First-principles data

When tetragonal Cu2CdGeTe4 [I-42m, tetragonal] is calculated with r2SCAN+rVV10, at 300 K with vibrations, the equilibrium volume at 300 K (r2SCAN + phonons) is 28.43 Å3/atom.
We ran the study of a defect (r2SCAN, against HSE06's band edges) on a Co_Sc center in cubic YSc3O6 [Ia-3, cubic] and found that its defect formation energy (DFE) with EF at the center of the band gap, under defect-favoring growth conditions is 0.72 eV.
We ran r2SCAN+rVV10 on PbGeS3 [P21/c] and found that its bulk modulus B is 27 GPa.
We ran DFT (r2SCAN) on Nb6GeSb [Pm-3] and found that its V/N is 17.8 Å3/atom.